Computed values

Crystal & Symmetry & Case & Theory & Remark & Result & observed \\
\hline
PaOS & No. 129 & (001) slab & DFT-PBE & - & work function 4.35 eV & - \\
SnRbCl3 & No. 62 & - & r2SCAN+rVV10 & - & formation energy per atom -1.69 eV per atom & - \\
Ac & Fm-3m & - & DFT-r2SCAN & - & formation energy per atom 0.00 eV per atom & - \\
Tl2AcBa & No. 225 & (211) slab & r2SCAN+rVV10 & - & surface energy σ 0.70 J/m2 & - \\
GeO & No. 14 & - & vdW-DF3-opt2 & - & formation energy ΔE_cp relative to the most competing phases 34 meV per atom & - \\
ThNH & No. 216 & - & r2SCAN+rVV10 & - & formation energy per atom -1.50 eV per atom & - \\
GaInHgS4 & No. 82 & - & DFT-r2SCAN & - & density ρ 4.90 g/cm3; formation energy ΔE_cp relative to the most competing phases 18 meV per atom; cohesive energy of the solid 3.15 eV per atom & - \\
AcAlO3 & No. 221 & - & DFT-r2SCAN & - & calculated E_gap 4.73 eV & - \\
CsLi3Pt6 & P-62m & - & DFT-PBE & - & volume per atom 20.2 Å³ per atom & - \\
Tb2Ni2Cd3 & Cmmm & - & DFT-r2SCAN & - & density ρ 8.91 g/cm3; formation energy ΔE_cp relative to the most competing phases 26 meV per atom; DOS at the Fermi level 0.54 per eV per atom & - \\
tetragonal YLiO2 & - & - & rev-vdW-DF2 & - & total magnetic moment per atom 0.00 Bohr magnetons per atom & - \\
SnS2 & No. 137 & - & r2SCAN+rVV10 & - & volume per atom 25.8 Å³ per atom & - \\
CH2-bridged dimer Cl-Si(O)-CH2-Si-F (strain = +1.2%) & - & - & VASP (PBE, initial state) & - & ΔBE(Si 2p, right atom) 0.58 eV & - \\
NV⁻ defect in diamond strained by (−0.5, −0.5, +0.25)% & - & - & our DFT code (r2SCAN) & - & radiative lifetime 20.3 ns; z component of the Stark dipole 2.61 D & - \\
RhCoO3 & No. 161 & - & DFT-r2SCAN & - & volume per atom 9.5 Å³ per atom & - \\
Sr2AlNbO6 & Fm-3m & - & DFT-r2SCAN & - & formation energy per atom -3.31 eV per atom & - \\
GaSb grown at 700 °C (anion share 0.4) with Zn at a doping level of 10^19.6 cm⁻³ & - & - & HSE (33% exact exchange) defect energies in mass action & - & log₁₀ of the free-hole density n_h in cm⁻³ 19.60; common logarithm of the compensating charge per cubic centimetre 14.02; log₁₀(solubility/cm⁻³) 20.44; dopant chemical potential relative to saturation -0.461 eV & - \\
YBO3 & No. 167 & - & DFT-r2SCAN & - & density ρ 4.13 g/cm3; formation energy ΔE_cp relative to the most competing phases 32 meV per atom; cohesive energy of the solid 7.11 eV per atom & - \\
ordered Mg0.5Zn0.5O & No. 156 & - & DFT-r2SCAN & - & calculated E_gap 2.31 eV & Mg0.5Zn0.5O (alloy): band gap = 4.5 eV (film, metastable solid solution) \\
RbHoO2 & R-3m & - & DFT-r2SCAN & 4f moments left out & total magnetic moment per atom 0.00 Bohr magnetons per atom & - \\
Pd3Au/Pt/Au(111) heterostructure subjected to −2% strain at T = 250 °C & - & - & VASP (RPBE) & - & lowest exchange energy E_ex with the second layer 0.02 eV; ΔE for CO adsorption -1.73 eV; metal–CO stretching frequency for on-top CO 453 cm^-1; vibrational frequency of the C–O stretch of CO on the atop site 2064 cm^-1 & - \\
ZrNa2I6 & No. 148 & - & r2SCAN+rVV10 & - & volume per atom 37.7 Å³ per atom & - \\
Th3CN2 & No. 164 & - & DFT-PBE & - & calculated E_gap 0.00 eV & - \\
OsSi & No. 221 & - & DFT-r2SCAN & - & density ρ 14.33 g/cm3; cohesive energy of the solid 6.74 eV per atom; DOS at the Fermi level 0.131 per eV per atom & density = 13.98 g/cm³ (CsCl type) \\
Rh3Ru3K2P5 & No. 119 & - & r2SCAN+rVV10 & - & volume per atom 18.2 Å³ per atom & - \\
HgTl2O2 & No. 139 & - & r2SCAN+rVV10 & - & density ρ 10.15 g/cm3; formation energy ΔE_cp relative to the most competing phases 140 meV per atom; cohesive energy of the solid 2.73 eV per atom & - \\
BeSrSi & No. 194 & (10-12) slab & DFT-PBE & - & surface energy σ 0.90 J/m2 & - \\
BaNH & No. 107 & - & r2SCAN+rVV10 & - & formation energy per atom -0.79 eV per atom & BaNH (Fm-3m): formation enthalpy = -225 kJ/mol (298 K) \\
SnTh3 & No. 223 & - & DFT-PBE & - & density ρ 10.76 g/cm3; formation energy ΔE_cp relative to the most competing phases 202 meV per atom; cohesive energy of the solid 5.64 eV per atom; DOS at the Fermi level 2.27 per eV per atom & - \\
Al8Ni4Sc & No. 139 & - & DFT-PBE & - & formation energy per atom -0.58 eV per atom & - \\
Sn4HgTh & No. 123 & - & r2SCAN+rVV10 & - & calculated E_gap 0.00 eV & - \\
V4BiLu3O16 & No. 115 & - & DFT-HSE06 & - & calculated E_gap 3.72 eV & - \\